[LAK + Boltzmann transport] Pmmn Cu3Al(100) with a flat, clean surface, primitive surface cell, with the a axis shorter than b (remark: the same calculation in r2SCAN missed its lab check on pure metals): drift-momentum loss fraction 1 − p on electron scattering (specular = 0) = 0.107, dρ/d(1/t) per surface in the thick-film limit, averaged over transport directions = 1.88 μΩ cm nm, excess resistivity × film thickness per surface, thick-film limit, for current flow along [001] = 1.48 μΩ cm nm, excess resistivity × film thickness per surface, thick-film limit, for current flow along [010] = 2.29 μΩ cm nm, pre-relaxation diffuseness 1 - p of electron scattering (0 if perfectly specular) = 0.106, resistivity size-effect coefficient per surface, Δρ × t, thick-film limit, diffuse limit (p = 0) = 17.66 μΩ cm nm
[r2SCAN + Boltzmann transport] Pd/Si-terminated Fe2P-type Pd2Si(0001) under a thin melt-quenched SiO2 layer, layer of 39 atoms per nm², mean of 2 samples, cut with its top layer 1.75 Å above the next (Pd/Si) layer, termination variant 1, 145 Å² surface cell (remark: this method missed its lab check on pure metals; a learned potential made the layer): drift-momentum loss fraction 1 − p on electron scattering (specular = 0) = 0.660, surface-scattering contribution to the resistivity–thickness product per surface, thick-film limit = 32.91 μΩ cm nm